{"compound": "dimerized Ge(100) slab (2×1 reconstruction, one terminal H per dimer atom)", "system": "band of the antisymmetric Hf-N stretch of N bonded to two C and Hf (mixed with the rock of CH3 bonded to N; 2 modes per cell) at the reacting site after the step Ge-H* + Hf(NMe2)4 → Ge-Hf(NMe2)3* + HNMe2, cell area 1.3 nm²", "method": "r2SCAN+rVV10", "remark": "the product may have lower forms", "intensity-weighted mean harmonic frequency [cm-1]": 547, "harmonic freq. (deuterated, H → D) [cm-1]": 486}
{"compound": "β-gallium oxide", "space_group": "C2/m", "system": "Oᵢ–Hᵢ pair, charge +1, at a 3-fold site of O, C1 symmetry, local vibrational mode: the 3rd highest of 4, mainly a stretch of O-O", "method": "r2SCAN", "remark": "its lab check passed, but had no case like this", "ω_harm [cm-1]": 1046, "ω_harm (80-site cell, 1 k-point) [cm-1]": 1048, "harmonic frequency with the defect's H replaced by D [cm-1]": 1044, "harmonic vibrational frequency with ¹⁸O substituted for ¹⁶O at the defect O atom [cm-1]": 1016, "harmonic LVM frequency (¹⁸O instead of ¹⁶O on one atom 1.43 Å away from the defect oxygen) [cm-1]": 1021}
{"compound": "baddeleyite (zirconia)", "system": "Hᵢ–Ca_Zr pair, charge -1, C1 symmetry, local vibrational mode: the highest of 2, mainly a stretch of O-H", "method": "RPBE at r2SCAN's lattice", "remark": "rough, as the stretch pulls hard on its neighbours", "ω_harm [cm-1]": 3094}
{"compound": "monoclinic IGZO", "space_group": "P2/m", "system": "Oᵢ–Si_Ga pair, Ga and Zn ordered in rows, charge +1, C1 but nearly Cs symmetry, local vibrational mode: the highest of 4, mainly a stretch of O-O", "method": "HSE06 at r2SCAN's lattice", "remark": "its lab check passed, but had no case like this", "ω_harm [cm-1]": 1100}
{"compound": "α-cristobalite SiO₂(101) slab bearing 4.9 single silanols (≡Si-OH) per square nanometer of surface", "system": "band of the Si-O stretch of OH bonded to Hf and Si (mixed with the motion of the slab's own bonds; one mode per cell) at the reacting site after the step O-H* + Hf(OMe)4 → O-Hf(OMe)3* + MeOH, cell area 1.6 nm²", "method": "r2SCAN+rVV10", "remark": "such values missed their lab check in r2SCAN+rVV10; the product may have lower forms", "harmonic vibrational wavenumber ν̃ [cm-1]": 853, "harmonic freq. (deuterated, H → D) [cm-1]": 857}
{"compound": "3C-silicon carbide", "system": "B_Si–Al_Si pair, 3C polytype, charge 0, Cs symmetry, local vibrational mode: the only one, mostly of atoms other than the defect's B, in a phonon gap", "method": "PBEsol at r2SCAN's lattice", "remark": "its lab check passed, but had no case like this", "ω_harm [cm-1]": 698}
{"compound": "diamond cubic Si", "space_group": "Fd-3m", "system": "C on Si's site next to interstitial Cl, charge -1, Cs but nearly C3v symmetry, local vibrational mode: the 3rd highest of 3, mainly a stretch of Si-Cl", "method": "r2SCAN", "ω_harm [cm-1]": 559, "ω_harm (64-site cell, 1 k-point) [cm-1]": 561, "harmonic vibrational wavenumber after ¹²C → ¹³C isotopic substitution of the defect's C [cm-1]": 558, "harmonic wavenumber (³⁷Cl in place of ³⁵Cl at the defect's Cl) [cm-1]": 551, "harmonic wavenumber for ²⁸Si → ³⁰Si substitution at a site 2.04 Å from the Cl atom of the defect [cm-1]": 552}
{"compound": "wurtzite gallium nitride", "system": "Hᵢ–Mn_Ga pair, charge +1, Cs symmetry, local vibrational mode: the 2nd highest of 4, a bend or wag of H across its bond to N", "method": "PBEsol at r2SCAN's lattice", "remark": "may lie within the host's longitudinal optical band", "ω_harm [cm-1]": 769}
{"compound": "clean α-Al₂O₃(0001) surface", "system": "band of the rock of CH3 bonded to N (the 2nd highest in wavenumber of 3 such; one mode per cell) at the reacting site after the step SiMe3(NMe2) → SiMe3* + NMe2*, cell area 1.4 nm²", "method": "r2SCAN+rVV10", "remark": "such values missed their lab check in r2SCAN+rVV10; the product may have lower forms", "harmonic vibrational wavenumber ν̃ [cm-1]": 1156, "harmonic freq. (deuterated, H → D) [cm-1]": 932}
{"compound": "clean (0001) surface of ruthenium", "system": "band of the rock of CH3 bonded to O (mixed with the up-and-down vibration of H bonded to three Ru; 2 modes per cell) at the reacting site before the step OMe* + H* → MeOH (earlier: MeOH dissociates at a bond to H), cell area 1.0 nm²", "method": "rev-vdW-DF2", "remark": "such values missed their lab check in r2SCAN+rVV10", "intensity-weighted mean harmonic frequency [cm-1]": 1118}
{"compound": "rutile tin dioxide", "space_group": "P4₂/mnm", "system": "Hᵢ–V_Sn pair, charge -3, C1 but nearly Cs symmetry, local vibrational mode: the 2nd highest of 3 found about its light atoms, a bend or wag of H across its bond to O", "method": "HSE06 at r2SCAN's lattice", "remark": "further local modes may be missing", "ω_harm [cm-1]": 1123}
{"compound": "hydroxylated (1̄11)-oriented monoclinic HfO₂ surface with 2.3 × 10¹⁴ terminal and 2.3 × 10¹⁴ bridging OH per cm²", "system": "gain peak (mostly the C-H stretch of CH bonded to two C; the lower in wavenumber of 2 such) in the infrared difference spectrum (after less before, reacting groups only, field normal to the surface, 20 cm-1 line width) of the step OH* + aniline → NHPh* + H2O, cell area 1.3 nm²", "method": "r2SCAN+rVV10", "remark": "such values missed their lab check in r2SCAN+rVV10; the product may have lower forms", "harmonic vibrational wavenumber ν̃ [cm-1]": 3158}
{"compound": "clean (0001) surface of cobalt", "system": "band of the S-C stretch of CH2 bonded to C and S (mixed with the skeletal bend at CH2 bonded to C and S; one mode per cell) at the reacting site after the step EtSH → SEt* + H* (EtSH dissociates at a bond to H), cell area 0.8 nm²", "method": "PBEsol", "remark": "such values missed their lab check in r2SCAN+rVV10; the product may have lower forms", "harmonic vibrational wavenumber ν̃ [cm-1]": 624}
{"compound": "molybdenite (molybdenum disulfide)", "space_group": "P6₃/mmc", "system": "Hᵢ–Cl_S pair, 2H polytype, at the measured lattice, charge 0, Cs symmetry, local vibrational mode: the 3rd highest of 5, a bend or wag of H across its bonds to Mo and Cl", "method": "r2SCAN", "ω_harm [cm-1]": 647, "harmonic frequency with the defect's H replaced by D [cm-1]": 497}
{"compound": "gaseous MnCl3⁻", "system": "sextet, anion of: manganese trichloride", "method": "ωB97X-D3(BJ)", "mode 1 harmonic frequency (6 modes sorted low to high) [cm-1]": 86, "mode 2 harmonic frequency (6 modes sorted low to high) [cm-1]": 86, "mode 3 harmonic frequency (6 modes sorted low to high) [cm-1]": 108, "mode 4 harmonic frequency (6 modes sorted low to high) [cm-1]": 282, "mode 5 harmonic frequency (6 modes sorted low to high) [cm-1]": 354, "mode 6 harmonic frequency (6 modes sorted low to high) [cm-1]": 354}
{"compound": "β-Si₃N₄(0001) with 6.0 NH₂/nm² and 6.0 NH/nm²", "system": "band of the N-H stretch of weakly hydrogen-bonded NH bonded to two Si (one mode per cell) at the reacting site after the step N-MoF5* + NH3 → N-MoF4(NH2)* + HF (earlier: MoF6 binds at N-H and loses F as HF; one surface proton had also moved), cell area 1.5 nm²", "method": "r2SCAN+rVV10", "remark": "such values missed their lab check in r2SCAN+rVV10; the product may have lower forms", "harmonic vibrational wavenumber ν̃ [cm-1]": 3452, "harmonic freq. (deuterated, H → D) [cm-1]": 2523}